Computed values

Compound; System; Method; Remark; ¹¹⁵In NQCC (C_Q) [MHz]
amorphous InGaZnO4 (cooled at 270 K/ps); "In atom (bonded to 6 O; 3.81 Å from the defect) at an O vacancy holding two H (charge +2; as one H on metal and a hydroxyl; the missing O was bonded to 2 Ga and 1 Zn; nearest metals Ga at 1.8 Å, Zn at 1.9 Å, Ga at 2.4 Å, In at 2.8 Å and Zn at 3.6 Å)"; HSE06 on r2SCAN geometries; "such values missed their lab check, which had only other elements; a learned potential made the glass; includes a lasting rearrangement of the glass"; -136